DFT results

InAl₃P₄ (P4̄3m, cubic), cobalt dopant on an aluminum site, atomically ordered alloy / r2SCAN / Bader charge of the Co atom (defect charge +1) 0.47 e / Bader charge of the Co atom (defect charge -1) 0.66 e
ferroelectric LiNbO3 (R3c), Co on Nb's site / r2SCAN (remark: this charge state isn't settled) / Bader charge of the Co atom (defect charge -3) 1.45 e
tellurobismuthite (Bi₂Te₃), cobalt dopant on a bismuth site / r2SCAN+rVV10 (remark: this charge state isn't settled) / Bader charge of the Co atom (defect charge 0) 0.37 e